Calculations on N on O's site next to Y on Zr's site in HfZrO4 (Pc) (polar orthorhombic phase, Hf and Zr in alternate (001) planes, charge +1, spin 1/2, on the O site with 2 Hf and 1 Zr at a mean 2.11 Å, about C1 symmetry, nucleus: Hf with 6 O at 2.01 to 2.20 Å and 1 N at 2.16 Å, 2.16 Å from the atom with the most spin) with DD-PBE0 on HSE06 geometries yield a net spin on the atom (in its Voronoi cell) of -0.011 electrons.
With r2SCAN with a full core hole, we obtain for an O atom (neighbours Zn at 1.97 Å (which has 4 O), Zn at 2.02 Å (4 O), Zn at 2.02 Å (4 O), In at 2.14 Å (5 O)) in amorphous oxide of In and Zn in the atomic ratio 1:5 (defect-free, quenched sample 4, 1 eV broadening, energy scale calibrated to ZnO's measured peak) (remark: such values missed their lab check; a learned potential made the glass) an onset of the O K-edge absorption (where the cross-section reaches 0.25 Mb) of 531.60 eV, a centroid of the O K-edge absorption (over 528 to 548 eV) of 538.57 eV, a peak energy of the O K-edge absorption (1st of 3 peaks) of 533.5 eV, a peak energy of the O K-edge absorption (2nd of 3 peaks) of 536.9 eV and a peak energy of the O K-edge absorption (3rd of 3 peaks) of 541.1 eV.
With r2SCAN+rVV10 + harmonic transition-state theory on rescaled r2SCAN geometries and vibrations, we obtain for F migration by the interstitial mechanism in Pd (Fm-3m) (under 1 bar each of HF and H2, as if the solution stayed dilute and no compound formed) (remark: not checked against measurements; run without spin, though r2SCAN would give the crystal moments) a log10 of the permeability in atoms/(m s) (100 °C) of -35.7, a log10 of the permeability in atoms/(m s) (400 °C) of -11.6 and a log10 of the permeability in atoms/(m s) (800 °C) of -0.3.
Calculations on breakdown of Ti(CH3)Cl2 already adsorbed on N/Ti-terminated TiN(100) into TiCl2* and CH3* with rev-vdW-DF2 (remark: this method missed its lab check) yield an activation barrier from the adsorbed reactant of 1.23 eV.
Calculations on the reaction Si-O + HCl → Si-Cl + H-O of one molecule with one Si-O bond in amorphous-phase Hf2Si2O5N2 (at one 1.6 Å bond picked for a low transition state and for a low product, with the attacked Si bonded to 3 O and 1 N, and the leaving O to 1 Si and 1 Hf at an angle of 137° to the bond, with the molecule beside it, before it reacts) with r2SCAN+rVV10 (remark: a learned potential made the glass) yield a Bader charge of the attacked Si of 3.18 e, a Bader charge of the leaving O of -1.48 e, a Bader charge of the molecule's Cl of -0.36 e and a Bader charge of the transferred H of 0.37 e.
Calculations on the 13 O atoms (those within 4 Å of the defect) at an O vacancy (charge 0; the missing O was bonded to 2 In and 2 Zn; nearest metals Zn at 1.6 Å, Zn at 1.8 Å, In at 1.8 Å, In at 2.5 Å and Zn at 3.7 Å) in amorphous In-Ga-Zn-O (In:Ga:Zn = 3:1:1) with r2SCAN (remark: not checked against measurements; a learned potential made the glass) yield a mean initial-state O 1s binding-energy shift (relative to the same atoms without the defect) of 0.04 eV.
With rev-vdW-DF2, we obtain for SiH2CH3 adsorbate on Co/Si-terminated CoSi(100) with a preadsorbed Me-amd density of 3.2 nm⁻² (1.56 nm² cell, Me-amd: N,N'-dimethylacetamidinate) (remark: the layer has a lower arrangement that the search missed) a net Bader charge on the adsorbate of -0.18 e, a work function change on adsorption of 0.28 eV and a highest harmonic wavenumber of the adsorbate of 3046 cm-1.
With rev-vdW-DF2, we obtain for P in a subsurface interstitial site of stepped Ir(211) (1.4 P atoms/nm², most stable site 2.15 to 4.3 Å deep) (remark: this method missed its lab check on pure metals; metastable, as a structure with a displaced host atom lies over 1 eV lower) an absorption energy (P taken from gaseous PH3 minus 3/2 H2, negative if exothermic) of 2.79 eV and an energy relative to P on the surface of 5.60 eV.
With LAK on r2SCAN geometries, we obtain for an O atom (bonded to 1 In and 2 Ga at 1.83 to 2.19 Å) in amorphous oxide of In and Ga in the atomic ratio 1:5 (defect-free, quenched sample 6) (remark: such values missed their lab check; a learned potential made the glass) a quadrupole coupling C_Q of ¹⁷O of 5.46 MHz.
With HSE06, we obtain for germanium-site iridium (IrGe) in rutile GeO2 (P4_2/mnm) (charge 0, spin 1/2, about D2h symmetry) a net spin on all the Ge atoms of -0.01 electrons, a net spin on all the Ir atoms of 0.69 electrons and a net spin on all the O atoms of 0.31 electrons.
Calculations on an O atom (bonded to 1 In, 2 Ga and 1 Zn; 2.77 Å from the defect) at an O vacancy holding one H (charge +1; as H on metal; the missing O was bonded to 1 In and 2 Ga; nearest metals Ga at 1.8 Å, In at 1.9 Å, Ga at 2.8 Å, Ga at 3.3 Å and Ga at 3.4 Å) in amorphous In-Ga-Zn-O (In:Ga:Zn = 2:3:1) with LAK on r2SCAN geometries (remark: such values missed their lab check; a learned potential made the glass; the sign means little, as η is near 1) yield a quadrupole coupling C_Q of ¹⁷O of -2.38 MHz.
With PBEsol, we obtain for Ga migration by the interstitial mechanism in wurtzite BeO (P63mc) (path: the lowest for long-range travel within one plane, charge +1) (remark: a rival form or path lies close; not checked against measurements) a migration volume (positive if pressure raises the barrier) of 2.7 Å³, a slope of the migration barrier with tensile biaxial strain in the (001) plane of 25 meV/%, a slope of the migration barrier with tensile strain under uniaxial stress along [100] (minimum over orientations) of -25 meV/% and a slope of the migration barrier with tensile strain under uniaxial stress along [100] (maximum over orientations) of 36 meV/%.